Ru(0001), with a quarter layer of O in hcp hollows (2×2), surface Ru atom (bonded to 9 Ru, and to O of the adsorbate; 1.2 Å below the adsorbate-free surface's top heavy atom; one of 2 alike) beside reacted MoO2Cl2 (split into ClMoO2 (on O and Ru) and Cl (on Ru)), coverage 0.99 per nm² | r²SCAN+rVV10 (remark: other products may be lower) | shortest bond length Ru-Ru: 2.56 Å | longest bond length Ru-Ru: 2.78 Å | bond length Ru-O (to the adsorbate): 2.13 Å
grain-boundary Mn in fcc Cu (Σ17 symmetric tilt, (410) plane, [001] axis), most stable site, one solute atom per 0.79 nm² | r2SCAN meta-GGA | shortest Mn-Cu distance from the solute: 2.64 Å | Bader charge of the Mn solute: 0.83 e | Hirshfeld magnetic moment of the Mn solute: 4.22 μB | Voronoi volume of the Mn solute: 15.0 Å³
α-quartz SiO2 [P3221], F on O's site next to Mg on Si's site, charge -1, C1 symmetry, atom: the defect's F, with 1 Si and 1 Mg as neighbours | r2SCAN meta-GGA | bond angle Si-F-Mg: 137 degrees
beta-Si₃N₄, As substitutional on Si (As(Si)), net spin 0 μB at charge +1 and 1 μB at charge 0 | HSE06 hybrid DFT (remark: one charge is never the lowest (negative U)) | transition level above valence band (+1/0): 3.66 eV | transition level below conduction band (+1/0): 2.10 eV
TiO₂:Ga (rutile, 2 Ga_Ti + 1 V_O in 24 f.u.), lowest arrangement found, stress-free, space group Amm2, the ideal rutile cell's axes a ≤ b | PBEsol on r²SCAN+rVV10 geometries (remark: not checked against measurements) | mean Born effective charge of Ti along a: 5.96 e | mean Born effective charge of Ti along b: 5.96 e | mean Born effective charge of Ti along c: 7.43 e | mean Born effective charge of Ga along a: 3.86 e | mean Born effective charge of Ga along b: 3.86 e | mean Born effective charge of Ga along c: 3.35 e
the gas-phase reaction Ge(vinyl)Cl3 → GeCl3 + vinyl | a collision-limit estimate on CCSD(T)//PBE0-D3(BJ) (remark: not checked against measurements) | log10 of an upper bound on the high-pressure rate constant in s⁻¹ (200 °C): -20.8 | log10 of an upper bound on the high-pressure rate constant in s⁻¹ (300 °C): -13.8 | log10 of an upper bound on the high-pressure rate constant in s⁻¹ (400 °C): -8.9
clean (001) surface of C54-TiSi₂, reaction HfCl4 → HfCl3* + Cl*, 1.57 nm² cell | r²SCAN+rVV10 (remark: this method missed its lab check on barriers; an unconfirmed saddle; other bonds change too; the saddle may be that of another motion; the slab has a lower form) | activation barrier (from the adsorbed state): 0.12 eV | transition-state energy (relative to the separated reactants): -3.40 eV
rutile polymorph of TiO₂, (101) film at +2% biaxial strain, space group P1, the ideal rutile cell's axes, single domain at 0 K and fixed strain | DFT-LDA (remark: the same calculation in r2SCAN+rVV10 missed its lab check; its symmetry isn't settled; r2SCAN+rVV10 missed a lab check of how strain shifts anatase's soft mode; undoped rutile TiO2 comes out much too soft) | polarization induced by 1 MV/cm (normal to the film, in the softer sense): 28.38 μC/cm² | energy density stored at 1 MV/cm (normal to the film, in the softer sense): 10.12 J/cm³